First-principles data

[HSE06 hybrid DFT] an N dangling bond (backed by two Si) with added F near the interface of Si3N4 on the polar faces of Al0.25Ga0.75N, 1.8 Å into the amorphous Si3N4 from interface 2, the N face, (000-1), of Al0.25Ga0.75N against Si3N4 (remark: one site in one model; this method missed its lab check): isotropic N-14 hyperfine coupling of the atom with the most spin (charge state +1) = 36.3 MHz
[HSE06 hybrid DFT] N_O substitutional defect near the SiO2/GaN interface, polar-face model, depth 2.3 Å in a-SiO2 from interface 1 with the Ga face (0001) of GaN, site with 2 Si neighbours (remark: one site in one model; this method missed its lab check): isotropic N-14 hyperfine coupling of the atom with the most spin (charge state +1) = 26.7 MHz
[HSE06 hybrid DFT] a Ga vacancy with added H near the interface of Al2SiO5 on GaN(0001), 3.5 Å into the GaN from interface 1, the Ga face, (0001), of GaN against Al2SiO5 (remark: one site in one model; this method missed its lab check): isotropic N-14 hyperfine coupling of the atom with the most spin (charge state 0) = 17.5 MHz
[HSE06 hybrid DFT] gallium vacancy near the heterointerface of pseudomorphic Al0.5Ga0.5N grown on GaN(0001), depth 1.6 Å in GaN, interface 2 = N-polar (000-1) GaN meeting Al0.5Ga0.5N, 4 N nearest neighbours (remark: one site in one model; this method missed its lab check): isotropic N-14 hyperfine coupling of the atom with the most spin (charge state -2) = 38.7 MHz
[HSE06 hybrid DFT] N replacing O near the interface of an amorphous HfO2 layer on amorphous InGaZn4O7, interface 2, depth 4.0 Å into a-InGaZn4O7, CN(Ga) = 1, CN(Zn) = 2 (remark: one site in one model; this method missed its lab check): isotropic N-14 hyperfine coupling of the atom with the most spin (charge state +2) = 31.3 MHz
[HSE06 hybrid DFT] N-decorated O vacancy near the interface of amorphous SiO2 on amorphous InGaZnO4, z = 5.6 Å into amorphous SiO2, with z = 0 at interface 1 (remark: one site in one model; this method missed its lab check): isotropic N-14 hyperfine coupling of the atom with the most spin (charge state +2) = 40.1 MHz